{"formula": "rhombohedral Ag2ZrCl6", "sg": "R-3, no. 148", "xc": "LDA", "remark": "without LO-TO splitting", "highest optical phonon frequency at Γ [1/cm]": 331}
{"formula": "cubic Li3TaS4", "sg": "P-43m, no. 215", "xc": "SOGGA", "remark": "doubtful", "conduction-band effective mass [m₀]": 1.34}
{"formula": "cubic LiTaPtHg", "sg": "F-43m, no. 216", "xc": "LDA", "conduction-band effective mass [m₀]": 2.31}
{"formula": "tetragonal Ti3FeRh2", "sg": "P4/mmm, no. 123", "xc": "vdW-DF2", "theoretical E_g [eV]": 0.00}
{"formula": "monoclinic PbSnS3", "sg": "C2/m, no. 12", "xc": "SevenNet-l3i5 (machine-learned potential)", "mean atomic volume [Å^3/atom]": 26.4}
{"formula": "orthorhombic Rb3AuI2", "sg": "Immm, no. 71", "xc": "PET-OMAD-S (machine-learned potential)", "G_Hill [GPa]": 4.91, "Hill Young's modulus E_H [GPa]": 12.80, "ν_VRH": 0.305, "speed of sound (longitudinal, polycrystalline) [km/s]": 2.026, "transverse sound velocity v_t of the polycrystalline aggregate [km/s]": 1.073, "elastic-constant Debye temperature T_D [K]": 99.71}
{"formula": "chalcopyrite MgGeP2", "xc": "HLE17", "theoretical E_g [eV]": 2.10, "experiment": "MgGeP2 (sphalerite, F-43m): band gap = 2.0 eV"}
{"formula": "rhombohedral Sr2CuAl", "sg": "R3m, no. 160", "xc": "PBEsol", "resistivity ρ at 300 K [μΩ-cm]": 49.0}
{"formula": "rhombohedral Na2PbGeCl6", "sg": "R3, no. 146", "xc": "WC", "remark": "doubtful: it includes the strain energy of another functional's geometry", "enthalpy of formation [eV atom⁻¹]": -1.32}
{"formula": "Ba3SrCl8", "sg": "Pm-3m", "xc": "PBEsol", "mean atomic volume [Å^3/atom]": 30.5}
{"formula": "orthorhombic TaW5", "sg": "Cmmm, no. 65", "case": "-2.4% uniaxial strain along [001]", "xc": "EAM (force field)", "lowest Γ-point phonon frequency excluding acoustic modes (imaginary reported as negative) [1/cm]": 123.7}
{"formula": "tetragonal Rb2TlPO4", "sg": "I-42m, no. 121", "xc": "r2SCAN", "remark": "without LO-TO splitting", "highest optical phonon frequency at Γ [1/cm]": 975}